Calculated properties

Crystal	Symmetry	System	Functional	Remark	Result
InGaN2	P3m1	-2% uniaxial strain along [0001]	GFN1-xTB (tight binding)	-	cell volume per atom 14.8 Å³ per atom
TiW	Pmm2	-	MS-PBEl	doubtful: the average over energy may be far from the value at the Fermi level itself, and can even change the other way	N(E) within ~0.2 eV of E_F 0.801 states/eV per atom
La2AlSbTe6	Cm	-	DFT (LDA)	-	directional harmonic mean hole mass ⟨1/m_h*⟩⁻¹ 0.325 mₑ
Zr2As2S	I4/mmm	-	PET-MAD-S 1.6 (machine-learned potential)	-	heat of formation -1.02 eV atom⁻¹
Zn2Ge2P2SbAs	P1	-	hybrid DFT (HSE06)	-	ρ 4.891 g/cm³; ⟨d_NN⟩ 2.399 Å; lattice parameter a 5.690 Å; b 5.713 Å; length of lattice vector c 6.844 Å; average distance from As to its 4 nearest neighbors 2.478 Å
Na2InI3	Immm	-	DFT-PBEsol	-	heat of formation -1.12 eV atom⁻¹
NdHI2	P6_3/mmc	[11-20], [0001] shear strain component = +2.25%	HSE06+D3(BJ)	-	magnetization M 0.75 μB per atom
B2CSe	I-42d	using the B2CS cell parameters	evGW0@r2SCAN	-	calculated bandgap 1.59 eV
KHg2BSe2S2	Pmn2_1	-	hybrid DFT (HSE06)	-	cell volume per atom 24.1 Å³ per atom
Heusler Co2FeSi	-	ε_[001] = -3.6%, uniaxial	MACE-MPA-0 (machine-learned potential)	without LO-TO splitting	top zone-centre optical mode 300 cm-1
Sn3Ge2S10	P-3m1	-1.6% (0001) biaxial strain	rev-vdW-DF2	-	cell volume per atom 21.5 Å³ per atom
NaBO2	Cc	-	MACE-MPA-0 (machine-learned potential)	without LO-TO splitting	top zone-centre optical mode 1397 cm-1
Te2O2I7F	P1	-	rVV10	doubtful	b 8.163 Å
Sc2TeS	R3m	+1% (11-20) biaxial strain	DFT (r2SCAN)	-	minimum optical phonon frequency ω_min at the Γ point (imaginary modes negative) 136.4 cm-1
HfSn2Te6	P-3m1	+2% biaxial strain parallel to (0001), zero out-of-plane strain	r2SCAN+D3(BJ)	-	N(E) within ~0.2 eV of E_F 0.256 states/eV per atom; energy relative to the unstrained structure 7.378 meV per atom; mean in-plane normal stress in the tension-positive convention 1.765 GPa
RuCu3Al2	Cmmm	-	r2SCAN+rVV10	-	heat of formation -0.23 eV atom⁻¹